compound, case, method, remark, result
"Zr in bcc W at the Σ = 3 symmetric tilt boundary, GB plane (112), rotation axis [11̄0]", A = 0.74 nm² per solute, DFT-r2SCAN, only its sign was checked against measurements, "Rice-Wang ΔW_sep per solute, most favorable free-surface site on either side of the fracture (< 0 embrittling) -1.47 eV; change in work of separation per unit area (solute at its most stable site on either fracture surface) -0.32 J/m^2"
"Mo (bcc) grain boundary (Σ3, twist, (110) plane) with Rh solute", A = 0.84 nm² per solute, DFT-PBEsol, only its sign in r2SCAN was checked against measurements, "Rice-Wang ΔW_sep per solute, most favorable free-surface site on either side of the fracture (< 0 embrittling) -0.40 eV"